Calculated properties

surface reaction MoI3_ads → MoI2_ads + I_ads on single-crystal Mo(321)
functional: optB88-vdW//rev-vdW-DF2
remark: the same calculation in rev-vdW-DF2 missed its lab check; a bond is so stretched that an adsorbate may be little more than its pieces
forward barrier E_a,fwd, referenced to the adsorbed reactant: 0.05 eV

reaction Ru(CH2CHCHCH2)(PhEt)* → Ru(cyclo[C(CHCH3)CHCHCHCHCH])(CH2CHCHCH2)* + H* on Ru(0001) precovered with 7.5 H per nm², 1.59 nm² cell, PhEt: ethylbenzene
functional: r2SCAN+rVV10//rev-vdW-DF2
remark: the same calculation in rev-vdW-DF2 missed its lab check on clean surfaces' barriers
forward barrier E_a,fwd, referenced to the adsorbed reactant: 0.37 eV
apparent activation barrier, referenced to the gas-phase reactant: -3.25 eV
E_TS(covered) − E_TS(clean), both relative to the gas phase: 0.20 eV